1. GaInO3 (R3c, No. 161): HSEsol computed largest eigenvalue gap in the neighborhood of the Fermi level 2.997 eV, computed occupied-unoccupied gap 2.997 eV [observed: GaInO3 (β-Ga2O3 type, C2/m): band gap = 3.3 eV (approximate)]
2. strontium hydride, (111)-oriented film, ~10 Å thick: WC IP 3.95 eV
3. theta-aluminum oxide, (100) surface, 5.8 Å slab: GGA-PBE computed electronic band gap 4.18 eV [observed: bulk Al2O3 (θ, C2/m): band gap = 7.4 eV]
4. tungsten phosphide (P-6m2, No. 187), sulfur atom occupying a phosphorus lattice site, 25% S substitution: PW91 electronic DOS in a window of about ±0.4 eV centered on the Fermi energy 0.392 states/eV per atom
5. W3Mo2Si10 (Fmmm, No. 69), (001) surface, 11.3 Å slab: WC workfunction 4.20 eV
6. NbMoS4 (Cm), sheet, 2 layers: PBE+D3(BJ) (remark: doubtful) workfunction 5.83 eV
7. Al3As2Sb (P3m1), (11-20) surface, 4.1 Å film: HSE IP 5.96 eV
8. WMoS3Se (P3m1): HSEsol computed largest eigenvalue gap in the neighborhood of the Fermi level 1.314 eV, computed occupied-unoccupied gap 1.314 eV
9. YSn3 (Pm-3m, No. 221): GGA-PBEsol mean carrier speed at the Fermi energy 7.771 10⁵ m/s
10. orthorhombic TiNiSi (Pnma, No. 62), (001) surface, 10.5 Å slab: GGA-PBEsol (remark: doubtful: it includes the strain energy of another functional's geometry) surface formation energy 3.07 J/m^2
11. Janus SnSSe (P3m1), sheet, 4 layers: PBEsol+D3 (remark: doubtful) CBM depth below vacuum 5.05 eV
12. costibite cobalt antimony sulfide, (100) surface, 7.2 Å slab: r²SCAN electronic DOS in a window of about ±0.2 eV centered on the Fermi energy 0.560 states/eV per atom
13. tin dioxide, (001)-oriented film, ~8 Å thick: GGA-PBEsol IP 6.46 eV
14. TiTaNb2N4 (P3m1, No. 156), bismuth atom occupying a tantalum lattice site, 1/4 substitution: r²SCAN energy of substitution 7.54 eV
15. InCu3O2 (R-3m, No. 166), (0001) surface, 9.8 Å slab: GGA-PBE IP 4.48 eV
16. Ti2Sn3Se10 (C2/m, No. 12): LDA computed electronic band gap 0.00 eV